- subsurface interstitial O under the Ru(0001) surface, the most weakly bound atom of an adsorbed layer of 15.7 O atoms/nm² (9 per cell), with the others left on the surface, most stable site 2.15 to 4.3 Å deep: rev-vdW-DF2 (remark: this method missed its lab check on pure metals) relative energy vs. surface O 2.74 eV
- subsurface interstitial O under the Si/Ti-terminated TiSi(210) surface, axes b < c < a, the most weakly bound atom of an adsorbed layer of 10.3 O atoms/nm² (10 per cell), with the others left on the surface, most stable site up to 2.15 Å deep: r2SCAN+rVV10 on rescaled rev-vdW-DF2 geometries (remark: the same calculation in rev-vdW-DF2 missed its lab check on pure metals) relative energy vs. surface O -0.29 eV